[r2SCAN on HSE06 geometries] monoclinic HfO2, Sr_{Hf}-Li_{i} complex, charge 0, spin 1/2, about C1 symmetry, nucleus: Hf with 7 O at 1.96 to 2.26 Å, 2.26 Å from the atom with the most spin (remark: this charge is never the stable one; the isotropic part lacks core polarization): isotropic ¹⁷⁷Hf hyperfine coupling a = -17.1 MHz, axial ¹⁷⁷Hf hyperfine coupling b (A∥ = a + 2b) = -0.84 MHz
[DFT-HSE06] HfZrO4 in Pc, C on O's site next to Ti on Hf's site, polar orthorhombic phase, Hf and Zr in alternate (001) planes, charge +1, spin 1/2, on the O site with 2 Hf and 1 Zr at a mean 2.11 Å, about C1 symmetry, nucleus: Hf with 6 O at 2.10 to 2.29 Å and 1 C at 2.29 Å, 2.29 Å from the atom with the most spin (remark: hardly checked against measurements for such a metal; this charge is never the stable one; the isotropic part lacks core polarization): isotropic ¹⁷⁷Hf hyperfine coupling a = 57.9 MHz, axial ¹⁷⁷Hf hyperfine coupling b (A∥ = a + 2b) = 8.28 MHz